* AgKF6 in R-3m, rhombohedral: PET-MAD-S 1.6+D3(BJ) (machine-learned potential) single-crystal elastic constant C44 15.84 GPa, νH 0.252, longitudinal sound speed in the polycrystalline material 3.541 km s⁻¹, speed of sound (shear waves, polycrystal) 2.039 km s⁻¹, Debye characteristic temperature from elastic data 277.3 K
* SrMgAl4 in P6/mmm: PET-MAD-S 1.6 (machine-learned potential) single-crystal elastic constant C44 26.32 GPa, νH 0.247, longitudinal sound speed in the polycrystalline material 5.518 km s⁻¹, speed of sound (shear waves, polycrystal) 3.198 km s⁻¹, Debye characteristic temperature from elastic data 375.1 K
* Hg2SnGeAs4 in I-4: SevenNet-0 (machine-learned potential) single-crystal elastic constant C44 13.84 GPa, νH 0.385, longitudinal sound speed in the polycrystalline material 3.087 km s⁻¹, speed of sound (shear waves, polycrystal) 1.335 km s⁻¹, Debye characteristic temperature from elastic data 147.1 K
* Al2In4P3Sb3 in P3m1, trigonal: PBEsol single-crystal elastic constant C44 23.93 GPa, νH 0.292, HV (empirical estimate) 4.094 GPa, longitudinal sound speed in the polycrystalline material 4.392 km s⁻¹, speed of sound (shear waves, polycrystal) 2.379 km s⁻¹, Debye characteristic temperature from elastic data 260.1 K
* HfPdGa in P-6m2: PET-OMat-S (machine-learned potential) single-crystal elastic constant C44 41.73 GPa, νH 0.339, longitudinal sound speed in the polycrystalline material 4.026 km s⁻¹, speed of sound (shear waves, polycrystal) 1.989 km s⁻¹, Debye characteristic temperature from elastic data 257.4 K
* LaNaTe2 in R-3m, rhombohedral: PET-MAD-S 1.6 (machine-learned potential) single-crystal elastic constant C44 15.44 GPa, νH 0.247, longitudinal sound speed in the polycrystalline material 3.167 km s⁻¹, speed of sound (shear waves, polycrystal) 1.835 km s⁻¹, Debye characteristic temperature from elastic data 186.2 K
* Al3Ni2CoZr3 in P-62m, hexagonal: PET-OMat-S (machine-learned potential) single-crystal elastic constant C44 80.58 GPa, νH 0.318, longitudinal sound speed in the polycrystalline material 5.769 km s⁻¹, speed of sound (shear waves, polycrystal) 2.982 km s⁻¹, Debye characteristic temperature from elastic data 394.9 K
* IrRbS2 in R-3m, rhombohedral: PET-MAD-S 1.6+D3(BJ) (machine-learned potential) single-crystal elastic constant C44 41.55 GPa, νH 0.267, longitudinal sound speed in the polycrystalline material 4.494 km s⁻¹, speed of sound (shear waves, polycrystal) 2.535 km s⁻¹, Debye characteristic temperature from elastic data 305.6 K
* Sn2PbTe3 in P-3m1, trigonal: PET-OMAD-S (machine-learned potential) single-crystal elastic constant C44 42.66 GPa, νH 0.283, longitudinal sound speed in the polycrystalline material 3.147 km s⁻¹, speed of sound (shear waves, polycrystal) 1.731 km s⁻¹, Debye characteristic temperature from elastic data 181.4 K
* SrHfPd2Al in I-4m2: MACE-MPA-0 (machine-learned potential) single-crystal elastic constant C44 26.96 GPa, νH 0.333, longitudinal sound speed in the polycrystalline material 3.651 km s⁻¹, speed of sound (shear waves, polycrystal) 1.828 km s⁻¹, Debye characteristic temperature from elastic data 218.1 K
* TaNiCo4 in F-43m: PBEsol single-crystal elastic constant C44 102.0 GPa, largest single-site spin moment (m_max) 0.966 μB, νH 0.315, longitudinal sound speed in the polycrystalline material 5.690 km s⁻¹, speed of sound (shear waves, polycrystal) 2.958 km s⁻¹, Debye characteristic temperature from elastic data 437.5 K
* Hg3BeTe4 in I-42m, tetragonal: PET-OMAD-S (machine-learned potential) single-crystal elastic constant C44 22.17 GPa, νH 0.350, longitudinal sound speed in the polycrystalline material 2.966 km s⁻¹, speed of sound (shear waves, polycrystal) 1.425 km s⁻¹, Debye characteristic temperature from elastic data 152.1 K